DFT results

crystal  symmetry  system  lab value  theory  remark  result
Hf₂C  #227  -  -  r2SCAN  -  shear modulus of elasticity 78 GPa; elastic modulus (E) 201 GPa
K₂Pt₂In  #164  -  -  r2SCAN+rVV10  -  bulk elastic modulus 26 GPa
gamma-InSe  R3m  -  density = 5.59 g/cm³ (rhombohedral)  r2SCAN+rVV10  -  crystallographic density D_x 5.47 g/cm³; decomposition energy ΔE_d (compound minus competing phases) -42 meV atom⁻¹; E_coh 3.33 eV atom⁻¹
BaCuGa  #194  -  -  r2SCAN  -  E_f -0.23 eV atom⁻¹
Ta₃Co₂OsN(110)  #227  non-spin-polarized  -  r2SCAN  -  γ_surf 3.08 J m-2
CaPdZnSi₂(101)  #119  -  -  r2SCAN  -  γ_surf 1.21 J m-2
ordered ZnTe₀.₅Se₀.₅  #160  -  -  r2SCAN  -  magnetization M 0.00 Bohr magnetons per atom
Ta₂Nb₃V₂B₄C₄  #71  -  -  r2SCAN  -  crystallographic density D_x 9.01 g/cm³; E_coh 7.44 eV atom⁻¹; total DOS at the Fermi energy 0.187 per eV per atom
LiHg2GaS4  Pmn21  -  -  r2SCAN  -  magnetization M 0.00 Bohr magnetons per atom
MgHfNb₇C₆As₄  #6  -  -  r2SCAN  -  magnetization M 0.00 Bohr magnetons per atom
RhSnSb  F-43m  -  -  r2SCAN  -  shear modulus of elasticity 17 GPa; elastic modulus (E) 48 GPa
Ni₂MnGa  #139  -  -  r2SCAN  -  volume 12.0 Å3/atom
SnTeO₄F₂  #113  -  -  HSEsol  -  volume 13.3 Å3/atom
LiIr  #187  -  -  r2SCAN+rVV10  -  E_f -0.20 eV atom⁻¹
InNHCl  Pm  -  -  HSE06+D3  -  calculated smallest direct band-gap energy E_g,dir 1.29 eV; calculated band gap including spin-orbit coupling 1.29 eV; crystallographic density D_x 4.43 g/cm³; decomposition energy ΔE_d (compound minus competing phases) 68 meV atom⁻¹
BaPt8HgSi8  P1  -  -  r2SCAN  -  magnetization M 0.00 Bohr magnetons per atom
TiNb₈Ga₈Sb₇  #99  -  -  r2SCAN+rVV10  -  shear modulus of elasticity 75 GPa; elastic modulus (E) 187 GPa
Tm₃Bi₁₃O₂₄(010)  #1  -  -  r2SCAN  -  γ_surf 0.47 J m-2
BaGd2O4  Pnma  -  -  r2SCAN  -  maximum magnetic moment on an individual atom 6.85 Bohr magnetons; saturation magnetic polarisation J_s 0.00 T; energy of the lowest non-ferromagnetic order relative to the ferromagnetic state -3 meV per magnetic atom
RbAg₂Au₃(10-11)  #191  sites: 2  -  RPA, on RPBE's structures  relaxed again to a volume 9% larger than its try's  adsorption energy of CO in the random phase approximation -0.27 eV
In₂V₃Cl₈  #166  -  -  HSE06  -  calculated energy gap 2.82 eV
ZrZn₁₁  #141  -  -  r2SCAN  -  crystallographic density D_x 7.64 g/cm³; decomposition energy ΔE_d (compound minus competing phases) 45 meV atom⁻¹; E_coh 1.94 eV atom⁻¹; total DOS at the Fermi energy 0.23 per eV per atom
La₃O₃(O₂)₂  #8  -  -  r2SCAN  the magnetic order is undecided  maximum magnetic moment on an individual atom 0.35 Bohr magnetons; saturation magnetic polarisation J_s 0.07 T; energy of the lowest non-ferromagnetic order relative to the ferromagnetic state 0.0 meV per magnetic atom
CdSn₂O₂(PO₄)₂  #14  -  -  r2SCAN+rVV10  -  volume 12.5 Å3/atom
Ta2Ru8Al7Ge  Amm2  -  -  revTPSS  -  magnetization M 0.00 Bohr magnetons per atom
BaLa₂Fe₂O₇(001)  #136  -  -  r2SCAN+U  -  γ_surf 0.98 J m-2
wurtzite InSb  -  -  -  RPBE  relaxed again to a volume 9% larger than its try's  E_ads(H) from RPBE 0.88 eV
K₅Pt₂H₂S₄O₁₂Cl₄F  #8  -  -  r2SCAN  -  volume 18.4 Å3/atom
Cr2MnC2  Pnma  -  -  r2SCAN  -  shear modulus of elasticity 161 GPa; elastic modulus (E) 392 GPa
LuHf2O5I  P21/c  -  -  r2SCAN  -  volume 15.4 Å3/atom
Ra2P2S6  P31m  -  -  r2SCAN+rVV10  -  magnetization M 0.00 Bohr magnetons per atom
MoSeS  #156  neutral vacant molybdenum site  -  r2SCAN+rVV10  -  net moment change per monovacancy (ΔM_vac) 0.00 Bohr magnetons